Calculated properties

CaAl$_{2}$As$_{2}$ (R$\bar{3}$m, rhombohedral) / r²SCAN+rVV10 / ΔE$_{f}$ -0.82 eV per atom